Simulation summary

Crystal & System & Theory & Remark & Result \\
\hline
octafluorocyclobutane adsorbed on a free sheet of graphene & coverage 0.77 per nm², intact & r2SCAN+rVV10 & - & shortest non-bonded adsorbate F to surface C distance 3.07 Å \\
substitutional Gd on the Hf site at the 90° head-to-tail (011) domain wall of orthorhombic Pca2_1 HfO2 & twinned by (a,c,b) so that b and c swap, net defect charge -1, site (0.5, 0.5, 0) of the nonpolar prototype cell, 74 Å² of domain wall for each defect, wall propagation with oxygens staying within their cation tetrahedra & HSE06 on r2SCAN+rVV10 geometries & not checked against measurements; the periodic cell distorts the wall's potential step; the wall slides freely from some places; uncorrected for its images' field, which can attract the wall & highest overall energy barrier for domain-wall motion past the defect in the easier direction 0.237 eV; E_a for domain-wall motion past the defect (overall, hard direction) 0.272 eV \\
amorphous gallium zinc oxide with an atomic Ga:Zn ratio of 5:1 & O atom (bonded to 3 Ga; 3.62 Å from the defect) at interstitial H (charge -1; as H on metal; nearest metals Ga at 1.6 Å, Ga at 2.5 Å, Ga at 2.8 Å, Ga at 3.0 Å and Ga at 3.3 Å) & HSE06 on r2SCAN geometries & such values missed their lab check; a learned potential made the glass; usually not the lowest form at this charge & ¹⁷O NMR quadrupolar coupling parameter C_Q 4.73 MHz \\
gaseous InMe2 & name: dimethylindium & ωB97M-V//ωB97X-D3(BJ) & - & change in cation energy upon geometry optimization from the neutral structure -1.08 eV; E(anion//anion) − E(anion//neutral) -0.37 eV \\
a-InGaZnO (In:Ga:Zn = 5:1:6) & In atom (bonded to 7 O; 3.91 Å from the defect) at an O vacancy holding two H (charge +2; as one H on metal and a hydroxyl; the missing O was bonded to 1 In and 3 Zn; nearest metals Zn at 1.8 Å, In at 2.0 Å, Zn at 2.4 Å, Zn at 2.4 Å and In at 3.6 Å) & HSE06 on r2SCAN geometries & such values missed their lab check, which had only other elements; a learned potential made the glass; includes a lasting rearrangement of the glass & ¹¹⁵In NMR quadrupolar coupling parameter C_Q 192 MHz \\
O interstitial at the Σ9 (221)/[1-10] symmetric tilt GB in CsCl-type RuAl & area per solute atom of 0.80 nm² & RPBE & not checked against measurements & Rice-Wang strengthening energy per solute atom (positive = strengthening, negative = embrittling), solute left at its as-cleaved site -0.76 eV \\
a-InGaZnO4 model prepared by cooling at 270 K/ps & In atom (bonded to 5 O; 3.90 Å from the defect) at interstitial H (charge +1; as a hydroxyl; nearest metals Zn at 2.5 Å, In at 2.8 Å, In at 2.8 Å, Ga at 3.0 Å and In at 3.1 Å) & r2SCAN & not checked against measurements; a learned potential made the glass; without the cell's charged background, about 0.2 eV higher per unit of positive charge; with the core hole its sign may differ & initial-state In 1s binding energy relative to the average for indium in the defect-free film 0.32 eV; initial-state In 1s core-level binding energy shift relative to the same atom in the defect-free structure 0.03 eV \\
the aqueous cleavage of the Ta-N bond of TaO(OH)2-NHTaO(OH)2 (a cluster model of the oxidised surface of a nitride of Ta) by acid hydrolysis with H3O⁺ & 3 further explicit waters, etchant at 1 mol/L, hydrolysis & ωB97M-V/C-PCM//B3LYP-D4 & this method missed its lab check; the change with temperature is unreliable; the metal has fewer neighbors than in many solids, so may react far more easily than its film; the metal may hold too few waters; ωB97M-V's barriers on metals are below measured ones; forms with a further bridge, which can be much lower, were left out & log₁₀(k_TST/s⁻¹) per bond (80 °C, [etchant] = 1 M) 5.5; log₁₀(k_TST/s⁻¹) per bond (160 °C, [etchant] = 1 M) 6.9 \\
Al(N(CH3)2)2Cp adsorbed on Al-terminated Al3Ta(110) & - & rev-vdW-DF2 & - & change in zero-point energy upon adsorption 0.08 eV; net Bader charge of the adsorbate -1.05 e; adsorbate-induced work function change, one adsorbate per 1.86 nm² -0.64 eV; wavenumber of the stiffest harmonic adsorbate mode 3159 cm-1 \\
Si(100)-(2×1):H with one H per dimer atom & reaction Si-H* + HfCl4 → Si-Cl* + HfHCl3 at a full inhibitor layer of butylphosphonic acid (bound by BuPO3H2 + H* → PC4H10O3* + H2; 5.1 per nm²), less one molecule per cell,, 1.18 nm² supercell, gas pressure 10 Pa & transition-state theory on ωB97M-V//r2SCAN+rVV10 & not checked against measurements; with estimated vibrations & log10 of the first-order rate constant for reaction of the adsorbed species, in s⁻¹, at 250 °C -4.1 \\
surface reaction SiCl2CH3_ads → CH3_ads + SiCl2_ads on Mo3Si(110), Si termination & - & optB88-vdW//rev-vdW-DF2 & the same calculation in rev-vdW-DF2 missed its lab check & forward barrier E_a,fwd, referenced to the adsorbed reactant 1.18 eV \\
SiF4 + AlH(CH3)2 → SiHF3 + Al(CH3)2F (gas-phase ligand exchange) & - & r2SCAN-D4//ωB97X-D3(BJ) & not checked against measurements & enthalpy of the singlet transition state for step 2 of 2 relative to the separated reactants at 298 K -29.7 kJ/mol \\
bare W(110) surface & reaction HfCl4 → HfCl3* + Cl* at a full inhibitor layer of thiophene (bound by thiophene → C4H4S*; 2.7 per nm²), surface cell area 1.48 nm² & optB88-vdW//r2SCAN+rVV10 & not checked against measurements; from a constrained structure, not a true saddle & apparent activation energy relative to the separated reactants -0.44 eV; barrier height measured from the adsorbed state 0.41 eV; inhibitor-induced shift in transition-state energy (inhibited minus uninhibited surface, each at its best site) 2.00 eV \\
SiO2 on Si(110) & model's 20 Si atoms bonded to three Si and one O in the Si in a stack & PBEsol on HSE06 geometries & atoms' shifts narrowly missed their lab check; one small model of the interface; the frozen core made Si's shifts 12% too large in test molecules & average initial-state Si 2p core-level binding energy shift with respect to the mean line position within the silicon 0.34 eV; lowest initial-state shift ΔE_B of the Si 2p level relative to its mean in the interior of the silicon 0.11 eV; highest Si 2p core-level binding-energy shift without final-state effects, measured from the mean line inside the silicon 0.58 eV \\
B-tantalum pentoxide & substitutional Ce impurity at the Ta site, chemical potentials referenced to the elemental phases & rev-vdW-DF2 with HSE06 band edges & not checked against measurements & formation energy with the Fermi level at midgap 0.68 eV; preferred defect charge q with the electron chemical potential at mid-gap -1 e \\
RuAl(001)/BaTiO3(001)/RuAl(001) capacitor (P4mm film, Ru-terminated electrodes) under short-circuit boundary conditions & 16 cation planes thick, ending in TiO2 below and BaO above, CsCl-type RuAl strained to fit the film, abrupt single-domain model, polarized away from the top interface, planes counted from the interface that the polarization points away from & r2SCAN+rVV10 & not checked against measurements; the electrode is strained by up to 5.9% & out-of-plane component of the cation–anion relative polar displacement for cation layer 13 0.11 Å; out-of-plane component of the cation–anion relative polar displacement for cation layer 14 0.13 Å; out-of-plane component of the cation–anion relative polar displacement for cation layer 15 0.11 Å; out-of-plane component of the cation–anion relative polar displacement for cation layer 16 0.14 Å \\
Fe–Br pair (neutral atoms, isolated) & lowest-lying state found, central collision (b = 0), energy in the centre-of-mass frame & scalar-relativistic LDA & not checked against measurements & minimum approach distance at an energy of 1000 eV 0.564 Å; minimum approach distance at an energy of 3000 eV 0.3923 Å \\
the gas-phase dissociative ionization e⁻ + SiMe2(iPr) → SiMe(iPr) + CH3⁺ + 2 e⁻ & - & r2SCAN-D4//ωB97X-D3(BJ) & not checked against measurements & thermodynamic threshold (T = 0 K) 12.97 eV \\
heavily doped InGaZnO4 (R3m) in which 3.1×10²¹ antimony atoms per cm³ replace 25% of the gallium atoms & ordered uncharged dopants in a crystal with separate gallium and zinc layers, r2SCAN-optimized lattice of the undoped material, spin-orbit effects ignored & LAK on r2SCAN geometries & not checked against measurements & computed mean energy of the Sb s level in the gap (above the valence band edge) 1.67 eV; computed bottom of the Sb s level in the gap (above the valence band edge) 1.03 eV; computed top of the Sb s level in the gap (above the valence band edge) 1.93 eV; filling of the Sb s level in the gap 100 %; share on Sb of the Sb s level in the gap 32 % \\
CH3N(CH3)CH2CH2NCH2/NiSi(111) with mixed Ni/Si termination & - & RPBE//rev-vdW-DF2 & the same calculation in rev-vdW-DF2 missed its lab check & surface binding energy of the adsorbate, E_b (negative if bound) -1.00 eV; formation energy referenced to gas-phase CH4, NH3 and H2 6.21 eV \\
α-cristobalite SiO2(101) with 4.9 single silanols per nm² & O atom (in C9H17HfN2O3; bonded to C and O) of the adsorbed product of the step O-Hf(C5H5)(NMe2)2* + O3 → O-Hf(NMe2)2(C5H5O3)* (earlier: HfCp(NMe2)3 binds at O-H and loses NMe2 as HNMe2), coverage 0.61 per nm² & r2SCAN ΔSCF on r2SCAN+rVV10 geometries & its lab check passed, but had no case like this; the product may have lower forms & initial-state O 1s chemical shift referenced to the substrate signal 1.51 eV \\
interstitial H near the interface of amorphous HfO2 on amorphous SiO2 & 0.7 Å into the amorphous SiO2 from interface 2, bonded to 1 O at charge +1, bonded to 1 Hf at charge -1 & HSE06 & one site in one model; its depth differs with its charge & net magnetic moment (spin only) in charge state -1 0.00 Bohr magnetons; distance from the H atom to its nearest bonded neighbor, Hf, in the -1 charge state 1.834 Å; IAO charge on the hydrogen atom (q = -1) -0.30 e \\
oxygen vacancy with incorporated hydrogen near the interface between amorphous Al2O3 and the amorphous SiO2 beneath it & depth in a-Al2O3 = 0.6 Å, relative to interface 1 & r2SCAN & one site in one model; includes a wider rearrangement of the stack; not checked against measurements & energy change on passivation, atoms exchanged with H2 molecules, Fermi level at midgap of amorphous Al2O3 (negative if exothermic) -1.91 eV \\
amorphous indium gallium zinc oxide (In:Ga:Zn = 1:1:2 in atomic ratio) with interstitial hydrogen & electron chemical potential at the CBM, ½H2 as the reservoir & r2SCAN & a learned potential made the glass; the activation energy is too high, to judge by measurements & std. dev. over samples of the combined lowest formation energy and long-range migration barrier, charge +1 0.04 eV \\
non-polar orthorhombic (Pbcn) HfO2 with V on 12.5% of the cation sites and charge-compensating vacancies on 3.12% of the cation sites & relaxed lattice parameters and positions (zero stress), one Hf27V4O64 SQS, no configurational averaging & r2SCAN+rVV10 & not checked against measurements & shortest cell edge in the pseudocubic setting 4.850 Å; intermediate edge length of the pseudocubic cell 5.156 Å; longest cell edge in the pseudocubic setting 5.664 Å \\
the gas-phase ion-pair formation e⁻ + GeH(NH2) → Ge(NH2)⁺ + H⁻ + e⁻ & - & CCSD(T)//ωB97X-D3(BJ) & not checked against measurements & thermodynamic threshold (T = 0 K) 9.07 eV \\
a-InGaZnO (In:Ga:Zn = 3:1:2) & O atom (bonded to 1 In, 1 Ga and 2 Zn; 3.65 Å from the defect) at interstitial H (charge -1; as a hydroxyl; nearest metals Ga at 2.3 Å, In at 2.7 Å, In at 2.7 Å, Zn at 3.1 Å and In at 3.2 Å) & r2SCAN & such values missed their lab check; a learned potential made the glass; metals trap two of the electrons, and in HSE06 such forms are almost never as stable as charge +1; includes a lasting rearrangement of the glass & ¹⁷O NMR quadrupolar coupling parameter C_Q 2.38 MHz; asymmetry parameter η of the electric field gradient tensor 0.72 \\
bare Mo(110) surface & reaction MoO2Cl2 → MoO2Cl* + Cl* at a full inhibitor layer of aniline (bound by aniline → C6H6N* + ½ H2; 2.6 per nm²), surface cell area 1.54 nm² & optB88-vdW//r2SCAN+rVV10 & not checked against measurements & E(adsorbed products) − E(separated reactants) -0.65 eV \\
Si–O bond cleavage by H2SO4 in the low-k organosilicate cluster model Si(CH3)(OH)2-OSiH3 in aqueous solution & explicit solvation by 3 extra waters, 1 molar etchant in preassociated form, associative channel & ωB97M-V/C-PCM//B3LYP-D4 & this method missed its lab check & G(reactant complex) − G(separated reactants) at 25 °C 6.8 kJ/mol; free energy of TS1 (Si–O formation with H transfer) relative to the isolated reactants at 25 °C 51.5 kJ/mol; ΔG of the adduct intermediate with respect to the separate reactants at 25 °C 54.2 kJ/mol; G(TS2) − G(separated reactants) for Si–O bond breaking with H transfer at 25 °C 70.6 kJ/mol; Gibbs energy ΔG of the post-reactive complex relative to the reactants at infinite separation (25 °C) 27.2 kJ/mol \\
GaN (wurtzite), Ca content 8.33% and Hf content 8.33% of cation sites & relaxed lattice parameters and positions (zero stress), one Ga40Ca4Hf4N48 SQS, no configurational averaging & r2SCAN+rVV10 & - & density 6.231 g/cc; effective polar phonon frequency perpendicular to the c axis 525 cm-1; c-axis effective polar phonon wavenumber 475 cm-1 \\
Ca–Cu pair (neutral atoms, isolated) & lowest potential curve found, separated-atom asymptote set to zero & scalar-relativistic ωB97M-V & not checked against measurements & pair potential V(r) at r = 1.1 Å 47.02 eV; pair potential V(r) at r = 1.2 Å 30.04 eV; pair potential V(r) at r = 1.3 Å 19.30 eV; pair potential V(r) at r = 1.4 Å 12.56 eV; pair potential V(r) at r = 1.5 Å 8.255 eV; pair potential V(r) at r = 1.6 Å 5.408 eV \\
wz-BeO with a cation-site Mg concentration of 41.7% & zero stress, one Be28Mg20O48 special quasirandom structure (SQS), single-domain & HSE06 & not checked against measurements; uncertain, as one strain is very soft & piezoelectric strain constant d33 17.4 pm/V; piezoelectric strain constant d31 -7.6 pm/V; piezoelectric strain constant d15 -1.2 pm/V \\